Calculated properties

MoRb₂S₄ [Pnma]
functional: r2SCAN
ρ: 3.04 g/cm^3
energy relative to the most stable decomposition products: -73 meV atom⁻¹
atomization energy per atom: 3.85 eV per atom

Heusler MnRu₂Si
functional: r2SCAN
ρ: 9.30 g/cm^3
energy relative to the most stable decomposition products: -111 meV atom⁻¹
atomization energy per atom: 5.69 eV per atom
density of states at the Fermi level: 0.49 per eV per atom

W₃Si₄ [I4mm]
functional: r2SCAN
ρ: 11.21 g/cm^3
atomization energy per atom: 5.94 eV per atom
density of states at the Fermi level: 0.487 per eV per atom

Bi₅NaO₈ [P-1]
functional: r2SCAN
ρ: 7.89 g/cm^3
energy relative to the most stable decomposition products: 11 meV atom⁻¹
atomization energy per atom: 3.84 eV per atom

La8Hf15Ir16Pt [P-4m2]
functional: r2SCAN
ρ: 13.20 g/cm^3
energy relative to the most stable decomposition products: 50 meV atom⁻¹
atomization energy per atom: 7.06 eV per atom
density of states at the Fermi level: 0.93 per eV per atom

NiC4O4 [Pa-3]
functional: r²SCAN+rVV10
ρ: 2.03 g/cm^3
energy relative to the most stable decomposition products: 381 meV atom⁻¹
atomization energy per atom: 5.90 eV per atom

BeLi₂SiO₄ [Pc]
functional: r2SCAN
ρ: 2.71 g/cm^3
energy relative to the most stable decomposition products: -37 meV atom⁻¹
atomization energy per atom: 5.69 eV per atom
observed: density 2.69 g/cm³ (liberite)

LaCa₄Te₅ [R-3m]
functional: r²SCAN+rVV10
ρ: 4.83 g/cm^3
energy relative to the most stable decomposition products: 16 meV atom⁻¹
atomization energy per atom: 4.45 eV per atom
density of states at the Fermi level: 0.18 per eV per atom

CdSe₂O₅ [C2/c]
functional: r²SCAN+rVV10
ρ: 4.96 g/cm^3
energy relative to the most stable decomposition products: -2 meV atom⁻¹
atomization energy per atom: 3.64 eV per atom

Mo₄₀B₂₄P [P422], no spin
functional: r2SCAN
ρ: 8.97 g/cm^3
atomization energy per atom: 6.15 eV per atom
density of states at the Fermi level: 0.534 per eV per atom

Gd24BiGa7O48 [Cm]
functional: r2SCAN
ρ: 7.76 g/cm^3
energy relative to the most stable decomposition products: 18 meV atom⁻¹
atomization energy per atom: 6.49 eV per atom

ZnMg₂N₂ [I4/mmm]
functional: r2SCAN
ρ: 3.97 g/cm^3
energy relative to the most stable decomposition products: 62 meV atom⁻¹
atomization energy per atom: 3.50 eV per atom

InNi₂Lu₂ [Cmmm]
functional: r2SCAN
ρ: 10.11 g/cm^3
energy relative to the most stable decomposition products: -29 meV atom⁻¹
atomization energy per atom: 4.60 eV per atom
density of states at the Fermi level: 0.49 per eV per atom

Ti₆SiN₄ [Cmcm]
functional: r2SCAN
ρ: 5.05 g/cm^3
energy relative to the most stable decomposition products: 35 meV atom⁻¹
atomization energy per atom: 6.34 eV per atom
density of states at the Fermi level: 0.54 per eV per atom

Ta18Al6C12O [P-62m], no spin
functional: r2SCAN
ρ: 12.35 g/cm^3
atomization energy per atom: 7.65 eV per atom
density of states at the Fermi level: 0.259 per eV per atom

TlTbTe2 [R-3m]
functional: r²SCAN+rVV10
ρ: 7.52 g/cm^3
energy relative to the most stable decomposition products: -53 meV atom⁻¹
observed: density 7.31 g/cm³ (α-NaFeO2 type, X-ray density)

Ga₇Cs [R-3m]
functional: r2SCAN
ρ: 5.60 g/cm^3
energy relative to the most stable decomposition products: -45 meV atom⁻¹
atomization energy per atom: 2.73 eV per atom
density of states at the Fermi level: 0.20 per eV per atom

Pd6Ag3Te [P21/m]
functional: PBEsol
ρ: 11.38 g/cm^3
energy relative to the most stable decomposition products: 8 meV atom⁻¹
density of states at the Fermi level: 0.44 per eV per atom

Al₃Pt₉Sm₂ [C2/c]
functional: r2SCAN
ρ: 15.04 g/cm^3
energy relative to the most stable decomposition products: 5 meV atom⁻¹
density of states at the Fermi level: 0.36 per eV per atom

Cu₆BaAs₂ [P4/mmm]
functional: PBEsol
ρ: 7.54 g/cm^3
density of states at the Fermi level: 0.35 per eV per atom

Cr₂TeO₆ [P4₂/mnm]
functional: r²SCAN+rVV10
ρ: 5.85 g/cm^3
energy relative to the most stable decomposition products: -82 meV atom⁻¹
atomization energy per atom: 4.96 eV per atom

CaPd3As2 [C2/m]
functional: r2SCAN
ρ: 7.83 g/cm^3
energy relative to the most stable decomposition products: -28 meV atom⁻¹
atomization energy per atom: 4.13 eV per atom
density of states at the Fermi level: 0.40 per eV per atom

La3BiO2 [I4/mmm]
functional: r2SCAN
ρ: 7.60 g/cm^3
energy relative to the most stable decomposition products: 96 meV atom⁻¹
atomization energy per atom: 5.71 eV per atom
density of states at the Fermi level: 0.63 per eV per atom

Ca₄Sb₂Te [I-42d]
functional: r²SCAN+rVV10
ρ: 4.19 g/cm^3
energy relative to the most stable decomposition products: -20 meV atom⁻¹
atomization energy per atom: 3.86 eV per atom